DFT results

When As_S (site 2 of 3) in ordered SiS1.5Se0.5 (Cm) (1 in 24) is calculated with TASK, the total spin magnetic moment of the cell is 1.003 μB and the highest spin moment of any atom is 0.409 μB.
We ran AM05 on a neutral Li interstitial in MgLu2TiO6 (P21/c) (40-atom cell) and found that its total spin magnetic moment of the cell is 1 μB and its highest spin moment of any atom is 0.438 μB.